DFT results

| Formula | Symmetry | System | Theory | Result |
|---|---|---|---|---|
| Sn7Ir5 | I4mm | - | r2SCAN | net magnetization 0.0 μB per atom |
| SnPd3Mn2 | C2/m | - | r2SCAN | theoretical density 9.56 g/cc; energy relative to competing phases 25 meV atom⁻¹; cohesive energy (E_coh) 4.18 eV/atom; DOS at the Fermi level 0.31 per eV per atom |
| beta-Cu2V2O7 | C2/c | neutral O vacancy | r2SCAN | change in net magnetic moment per vacancy 2.02 μB |
| chalcopyrite CuBSe2 | I-42d | Ge substitutional on Se | the study of a defect (r2SCAN, against HSE06's band edges) | energy of formation of the defect with the Fermi energy at the gap centre, in the growth limit that favours it 2.53 eV |
| La3NiPt | R3 | (11-20) surface, no spin | r2SCAN | surface energy γ 0.8 J m⁻² |
| CdAg2SiSe3S | Cm | P substitutional on S | the study of a defect (r2SCAN+rVV10, against HSE06's band edges) | energy of formation of the defect with the Fermi energy at the gap centre, in the growth limit that favours it 0.71 eV; ΔH_f of the defect at E_F = E_VBM + E_g/2 on its energetically preferred site, in its most favorable growth limit 0.71 eV |
| LiGe3AsTe5 | Cm | (001) surface | r2SCAN+rVV10 | surface energy γ 0.3 J m⁻² |
| η-Hf3N2 | R-3m | neutral N monovacancy | r2SCAN with the RPA's correction | RPA-corrected nitrogen vacancy formation energy 3.87 eV |